When In6SbAs2P3 (space group P31m) is calculated with WC, the ΔH$_f$ is -0.1 eV/atom.
In experiments on TiB2 (P6/mmm), a = 3.028, c = 3.228 Å. When AlB2-type titanium diboride (space group P6/mmm) is calculated with r2SCAN meta-GGA, the unit-cell edge length a is 3.027 angstrom and the lattice parameter c is 3.229 angstrom.
When HfZr$_4$C$_2$N$_3$ (space group Cm) is calculated with AM05, the density of electronic states g(E) within roughly 0.4 eV on either side of the Fermi level is 0.256 states/eV per atom.
We ran PET-MAD-S 1.6 (machine-learned potential) on a neutral Sn$_{\mathrm{Pb}}$ center in a sheet of SnPbSSe (36-atom supercell, referenced to the pure elements) and found that its ΔE$_f$ is 0.4 eV.
When HfPb$_2$Si$_3$N$_8$ (space group C2) is calculated with SCAN (remark: doubtful: it includes the strain energy of another functional's geometry), the ΔH$_f$ is -0.5 eV/atom.
We ran DFT (PBE) on an ultrathin sheet of SbVTe$_3$Se and found that its net magnetic moment μ is 0.2 μB per atom.
We ran DFT (PBE) on a ZrTaC$_2$(110) slab (space group P4/mmm) (4.6 Å thin film) and found that its E$_{surf}$ is 1.7 J/m².
In the lab, GaN (P63mc) shows an ionisation energy of 7.5 eV (p-type; sum of electron affinity and band gap). We ran DFT (PBE) on a gallium mononitride(10-10) slab (5.6 Å thin film) and found that its ionization energy is 5.7 eV.